Calculated properties

| crystal | theory | Rh-C separation at the saddle point for the dissociating bond [Å] | imaginary frequency of the transition state (magnitude, rigid slab) [cm⁻¹] | q_Bader(ads) at the TS [e] | ΔE_ZPE‡ for the forward reaction [eV] |
|---|---|---|---|---|---|
| breakdown of RhO(CH2CHCH2) already adsorbed on rhodium (211) into RhO* and CH2CHCH2* | rev-vdW-DF2 | 3.38 | 77 | -0.69 | 0.00 |